DFT-r2SCAN run on half-Heusler CoNbSb (space group #216) finished: largest atom-resolved magnetic moment = 0.62 μB, magnetization = 0.22 T, magnitude of the spin polarization at the Fermi level = 92 %, magnetic energy difference ΔE = E_other − EFM (lowest-energy other order) = 21 meV per magnetic atom
r2SCAN+rVV10 run on tetragonal ordered AlSb0.5As0.5 (space group #122) finished: CB to CB+1 separation ΔE at the CBM k-point = 0.53 eV, closest approach in energy of the top valence band to the next lower band around the VBM = 0.00 eV, effective hole mass mh* along the direction of smallest mass = 0.46 m_e, mh* along the heaviest direction = 0.50 m_e, absolute VBM offset between spin channels = 0.00 eV, vertical energy spacing from the valence band edge to the next band below = 0.06 eV
r2SCAN+rVV10 run on orthorhombic InAsTe3 (space group #62) finished: modulus of rigidity = 11 GPa, modulus of elasticity in tension = 29 GPa
r2SCAN+rVV10 run on tetragonal ordered Cd0.25Zn0.75Te (space group #121) finished: formation energy from the elements = -0.52 eV per atom
DFT-r2SCAN run on V2SiO4 (space group Fd-3m) finished: theoretical bandgap energy = 1.54 eV
r2SCAN+rVV10 run on tetragonal InCuTi2 (space group #123) finished: net magnetization = 0.00 μ_B/atom
a hydrogen-like model (on r2SCAN's band mass) run on rhombohedral PdGe64 (space group #166), gold interstitial defect (Au_i) (remark: a hydrogen-like estimate) finished: depth of the donor charge transition level from the CBM = 0.00 eV, depth ΔE of the deepest defect level from the closer of Ec and Ev = 0.00 eV
r2SCAN+rVV10 run on Hf5NiSb3 (space group P63/mcm), (11-20) surface, no spin finished: workfunction = 4.18 eV
DFT-r2SCAN run on La4Ge7 (space group C2221), (110) surface (remark: on the second side of (110), with the saddle 0.03 eV below the gas) finished: r2SCAN NH3(g) dissociative chemisorption barrier = 0.00 eV
DFT-r2SCAN run on rhombohedral GaRh4Sc3 (space group #166) finished: formation energy from the elements = -1.04 eV per atom
DFT-r2SCAN run on orthorhombic NbTiRbO5 (001) (space group #62) finished: ionization energy = 5.55 eV
DFT-r2SCAN run on triclinic Be8OsMg7Si16P32 (space group #1) finished: modulus of rigidity = 44 GPa, modulus of elasticity in tension = 114 GPa
DFT-r2SCAN run on K24Ag7FeF48 (space group P-1) finished: average volume per atom = 16.4 Å³ per atom
DFT-HSE06 run on Al2SiTe (space group I-42d) finished: net magnetization = 0.00 μ_B/atom
DFT-r2SCAN run on orthorhombic BeGeN2 (010) (space group #33) finished: depth of the conduction band minimum below the vacuum level in semilocal DFT = 2.34 eV, ionization potential (semilocal DFT) = 6.42 eV
the study of adsorption in HSE06+D4 (starting from r2SCAN's structures) run on orthorhombic NiTaSi (210) (space group #62) finished: HSE06-D4 Ead of H = -0.99 eV